[r2SCAN] ZrAs2 [Pnnm]: crystallographic density Dx = 6.75 g/cm^3, energy above the convex hull of competing phases = 48 meV per atom, cohesion energy = 4.72 eV atom⁻¹, DOS at the Fermi level = 0.09 per eV per atom
[r2SCAN] Zr2GeSeS4 [P21/m]: crystallographic density Dx = 3.74 g/cm^3, energy above the convex hull of competing phases = 18 meV per atom, cohesion energy = 5.07 eV atom⁻¹
[r²SCAN+rVV10] NaNbTe2 [P63/mmc]: crystallographic density Dx = 6.14 g/cm^3, energy above the convex hull of competing phases = 22 meV per atom, cohesion energy = 3.98 eV atom⁻¹
[r²SCAN0] ErAlO3 [Pnma]: crystallographic density Dx = 8.19 g/cm^3, energy above the convex hull of competing phases = -8 meV per atom
[r²SCAN+rVV10] ZnSbO3F [Cm]: crystallographic density Dx = 6.21 g/cm^3, energy above the convex hull of competing phases = 23 meV per atom, cohesion energy = 4.21 eV atom⁻¹
[r2SCAN] Mg6Pd5HfBr36 [C2]: crystallographic density Dx = 4.32 g/cm^3, energy above the convex hull of competing phases = 2 meV per atom, cohesion energy = 2.75 eV atom⁻¹
[r²SCAN+rVV10] LiTiIrSn [F-43m]: crystallographic density Dx = 9.92 g/cm^3, cohesion energy = 5.16 eV atom⁻¹
[HSE06] MoGaAl [I41/amd]: crystallographic density Dx = 7.16 g/cm^3, energy above the convex hull of competing phases = 5 meV per atom
[r²SCAN+U+rVV10] Ni3Mo4O15 [P-1]: crystallographic density Dx = 5.18 g/cm^3, energy above the convex hull of competing phases = 37 meV per atom
[r²SCAN+rVV10] Sr2IrZn [R3m]: crystallographic density Dx = 5.62 g/cm^3, energy above the convex hull of competing phases = -20 meV per atom, cohesion energy = 3.60 eV atom⁻¹, DOS at the Fermi level = 0.83 per eV per atom
[r2SCAN] NiPd2Hg2Al2 [Cmmm]: crystallographic density Dx = 10.86 g/cm^3, energy above the convex hull of competing phases = 29 meV per atom, cohesion energy = 3.52 eV atom⁻¹, DOS at the Fermi level = 0.32 per eV per atom
[PBEsol] CeThO4 [P4/mmm]: crystallographic density Dx = 8.80 g/cm^3, energy above the convex hull of competing phases = 8 meV per atom
[r²SCAN+D4] Ti4Sb7Se17 [P3]: crystallographic density Dx = 5.35 g/cm^3, energy above the convex hull of competing phases = 77 meV per atom, DOS at the Fermi level = 0.38 per eV per atom
[r2SCAN] Ti5Hg2Al4 [I4/mmm]: crystallographic density Dx = 6.66 g/cm^3, energy above the convex hull of competing phases = 26 meV per atom, cohesion energy = 3.84 eV atom⁻¹, DOS at the Fermi level = 0.68 per eV per atom
[r2SCAN] Ti2BiO [Cmmm]: crystallographic density Dx = 6.63 g/cm^3, cohesion energy = 5.05 eV atom⁻¹, DOS at the Fermi level = 0.553 per eV per atom
[revTPSS] Mg3Hf4ZrN8 [P-4m2]: crystallographic density Dx = 9.11 g/cm^3, DOS at the Fermi level = 0.14 per eV per atom
[r2SCAN] HfTi2PbC2 [P63/mmc]: crystallographic density Dx = 9.62 g/cm^3, energy above the convex hull of competing phases = -9 meV per atom, cohesion energy = 6.47 eV atom⁻¹, DOS at the Fermi level = 0.34 per eV per atom
[r2SCAN] La12CuMg5Pt5TaO36 [P-1]: crystallographic density Dx = 7.88 g/cm^3, energy above the convex hull of competing phases = 15 meV per atom, cohesion energy = 6.10 eV atom⁻¹
[r2SCAN] BeIn2O4 [Pnma]: crystallographic density Dx = 6.09 g/cm^3, cohesion energy = 4.97 eV atom⁻¹
[HSEsol] K7Ba8Nb8(SH)S31 [P1]: crystallographic density Dx = 3.27 g/cm^3, energy above the convex hull of competing phases = 17 meV per atom
[r²SCAN+rVV10] Zn2V2O7 [P-1], non-spin-polarized: crystallographic density Dx = 4.28 g/cm^3, cohesion energy = 5.22 eV atom⁻¹
[r²SCAN+rVV10] CsTa2V4Sb6 [C2/m]: crystallographic density Dx = 7.48 g/cm^3, energy above the convex hull of competing phases = 4 meV per atom, cohesion energy = 4.46 eV atom⁻¹, DOS at the Fermi level = 0.41 per eV per atom
[r2SCAN] HfZr2Ag2N2 [R-3m]: crystallographic density Dx = 9.27 g/cm^3, cohesion energy = 5.78 eV atom⁻¹, DOS at the Fermi level = 0.284 per eV per atom
[r2SCAN] Mn3Al [I4/mmm]: crystallographic density Dx = 5.94 g/cm^3, energy above the convex hull of competing phases = -24 meV per atom, cohesion energy = 3.51 eV atom⁻¹, DOS at the Fermi level = 0.54 per eV per atom
[r²SCAN+rVV10] SrCaHf2O6 [P42mc]: crystallographic density Dx = 7.36 g/cm^3, energy above the convex hull of competing phases = 6 meV per atom, cohesion energy = 7.17 eV atom⁻¹
[r2SCAN] Ti9C7Bi2 [P-3m1]: crystallographic density Dx = 6.83 g/cm^3, cohesion energy = 6.35 eV atom⁻¹, DOS at the Fermi level = 0.43 per eV per atom
[HSE06] Tb7BiO12 [Pa-3]: crystallographic density Dx = 8.16 g/cm^3, energy above the convex hull of competing phases = 20 meV per atom
[r2SCAN] Rh2Ge [Fm-3m]: crystallographic density Dx = 9.98 g/cm^3, cohesion energy = 5.33 eV atom⁻¹, DOS at the Fermi level = 0.589 per eV per atom [measured: Rh2Ge (PbCl2 type, Pnma): density = 11.2 g/cm³ (X-ray)]
[r2SCAN] ScHf [P-6m2]: crystallographic density Dx = 8.02 g/cm^3, energy above the convex hull of competing phases = 43 meV per atom, cohesion energy = 5.18 eV atom⁻¹, DOS at the Fermi level = 1.36 per eV per atom
[rev-vdW-DF2] BiCuOS [P4/nmm]: crystallographic density Dx = 8.25 g/cm^3, energy above the convex hull of competing phases = -31 meV per atom
[r²SCAN+rVV10] Zn3TeO6 [R-3]: crystallographic density Dx = 6.29 g/cm^3, cohesion energy = 3.95 eV atom⁻¹
[r2SCAN] SrBe3O4 [P-62c]: crystallographic density Dx = 3.65 g/cm^3, cohesion energy = 6.06 eV atom⁻¹